DFT results

Ga₂B₃N₄Sb [R3m, No. 160] was studied in PET-MAD-S 1.6 (machine-learned potential) (remark: doubtful: it includes the strain energy of another functional's geometry), where its energy of formation equals -0.47 eV/atom. Ba₂SrTi₃O₉ [Pmm2, No. 25] was studied in DFT (r2SCAN), where its volume equals 12.6 Å³/atom. ordered In₀.₂₅Ga₀.₂₅Al₀.₅Sb₀.₂₅As₀.₇₅ [Amm2, No. 38] was studied in MACE-MPA-0 (machine-learned potential), where its energy of formation equals -0.32 eV/atom. Within hybrid DFT (HSE06), ordered Si₀.₅Sn₀.₅ [R3m, No. 160] is found to have a calculated band gap of 1.03 eV. Within DFT-PBEsol, Ge2Bi2Te5 [Cm] (-0.8% biaxial strain in the (001) plane) is found to have an energy relative to the unstrained cell of 1.236 meV/atom and a mean in-plane stress, positive in tension of -0.805 GPa. ordered Mg₀.₅Zn₀.₅O [Pmc2₁, No. 26] (+3% [001]/[100] shear strain) was studied in rigid-ion Morse (force field), where its energy relative to the unstrained cell equals 1.364 meV/atom and its shear stress equals 1.226 GPa. Cd3TeS2 [Cmc21] (+3.6% uniaxial strain along [100]) was studied in DFT (r2SCAN), where its calculated smallest direct gap equals 1.349 eV. Within DFT (r2SCAN), TaCrSiC [P3̄m1, No. 164] (pressurized to 15 GPa) is found to have a lattice constant a of 2.989 Å, a lattice constant c of 11.85 Å, a density of 9.889 g/cm³, a mean distance to the nearest neighbour of 2.152 Å and a mean distance from the Si site to its 12 nearest neighbours of 2.754 Å. Within DFT (r2SCAN), ordered MgSn₀.₅Si₀.₅N₂ [I4̄, No. 82] (remark: without LO-TO splitting) is found to have a top optical phonon of 787 cm-1. Within DFT-PBE, B20 RuGe (pressurized to 3 GPa) is found to have a volume of 14.4 Å³/atom. Within DFT-PBE, YGe₂SbTe₅ [P3m1, No. 156] is found to have a hole mass (harmonic mean over directions) of 0.159 m_e. Within PET-OMAD-S (machine-learned potential), ScAl₂As₃ [P6̄m2, No. 187] is found to have an energy of formation of -0.58 eV/atom. Within MACE-MPA-0 (machine-learned potential), In4AlP2Sb3 [Imm2] (-0.5% biaxial strain in the (001) plane) is found to have a volume of 30.4 Å³/atom. Within DFT (LDA), MgGeN2 [P3m1] (-2.25% biaxial strain in the (0001) plane, other dimensions held) is found to have an energy relative to the unstrained cell of 14.07 meV/atom and a mean in-plane stress, positive in tension of -9.148 GPa. RuCu₂Co₂ [I4/mmm, No. 139] was studied in MACE-MPA-0 (machine-learned potential), where its shear modulus (Hill average) equals 73.42 GPa, its Young's modulus (Hill average) equals 194.7 GPa, its elastic constant C11 equals 287.9 GPa, its elastic constant C12 equals 138.5 GPa, its elastic constant C13 equals 148.0 GPa and its elastic constant C33 equals 236.0 GPa. Ba₂RuTaO₆ [Fm3̄m, No. 225] was studied in TPSS, where its net moment equals 0.10 μB/atom. ordered Sn₀.₅Si₀.₅O₂ [C2, No. 5] was studied in DFT (r2SCAN) (remark: doubtful: it includes the strain energy of another functional's geometry), where its energy of formation equals -2.23 eV/atom. Gd₂SeP [R3̄m, No. 166] was studied in DFT (r2SCAN), where its net moment equals 0.00 μB/atom. PbHgS₂ [R3m, No. 160] was studied in PBE+D3, where its lowest optical phonon at the zone centre (negative if imaginary) equals 36.07 cm⁻¹. Within PET-OMat-S (machine-learned potential), α-gallium mononitride (under uniaxial strain of +1.5% in the [112̄0] direction, other dimensions fixed) is found to have an energy relative to the unstrained cell of 2.839 meV/atom and a uniaxial stress, positive in tension of 5.003 GPa. Ga₂AlN₃ [P3m1, No. 156] (uniaxially strained by -1.5% along [112̄0]) was studied in DFT (LDA), where its mean electron mass equals 0.23 m_e. ordered Al₀.₂₅Ga₀.₇₅Sb [P4̄3m, No. 215] (uniaxially strained by +1.2% along [111]) was studied in PET-MAD-S 1.6+D3(BJ) (machine-learned potential), where its volume equals 28.8 Å³/atom. C54 titanium disilicide was studied in DFT-PBE, where its density of states at the Fermi level equals 0.386 states/eV per atom. trimanganese silicide [Pm3̄m, No. 221] (same cell size and shape as Ni₃Si) was studied in DFT-PBEsol, where its bulk modulus equals 311 GPa.